Simulation summary

Formula, Case, Theory, Remark, Result
a-Si₃N₄ surface at coverages of 4.3 nm⁻² for NH₂ and 4.3 nm⁻² for NH, "etch step (*N)2(*NH)SiF + HF(g) + H2O(g) → (*N)2SiF2 + *NH2 + H2O(g) (HF breaking the Si-N back bond (to *NH), with H2O as the proton's relay), at the Si that starts bonded to F at 1.61, N at 1.70, N at 1.78 and N at 1.82 Å, whose 1.70 Å bond breaks, 1.16 nm² cell", HSE06-D3(BJ)//r²SCAN+rVV10, "one patch of a glass that a learned potential made; one site of one small amorphous model; the surface is metastable, as it has a lower form", "theoretical HOMO–LUMO gap of the thin slab before the step, including surface states 4.55 eV; vacuum-referenced highest occupied eigenvalue of the slab prior to the step -5.40 eV; LUMO level of the slab before the etch step (E_vac = 0) -0.85 eV"
"SiO₂(101) (α-cristobalite, 4.9 single silanols/nm²)", "reaction O-Ta(NMe2)4* → O-TaH(NMe2)3* + MeN=CH2 (β-hydride elimination; following O-H* + Ta(NMe2)5 → O-Ta(NMe2)4* + HNMe2; the grafted Ta is bonded to one O of the surface), 1.63 nm² cell", HSE06-D3(BJ)//r²SCAN+rVV10, -, theoretical HOMO–LUMO gap of the thin slab before reaction (including surface states) 4.72 eV; position of the slab's highest filled level on the vacuum scale prior to the reaction step -5.68 eV; vacuum-aligned lowest empty level of the slab before the surface reaction -0.96 eV; theoretical post-reaction bandgap of the thin slab with surface states included and any volatile product desorbed 4.79 eV; ε_HOMO of the product slab relative to the vacuum level after removal of any volatile product -5.83 eV; slab LUMO energy relative to vacuum after the reaction step (any gaseous product removed) -1.04 eV